DFT results

ScF3(100) at its fivefold site, top Sc atom (originally bonded to 5 F) carrying 1 NH2 (the surface has 1 F fewer), lateral cell area of 1.62 nm² by r2SCAN+rVV10 (remark: includes a rearrangement of the surface) -> Bader charge on Sc 2.25 e, combined Bader charge of the ligands -0.62 e, outward displacement of the Sc atom -0.02 Å, shortest Sc–surface bond length 2.01 Å, number of surface bonds retained by the Sc atom 5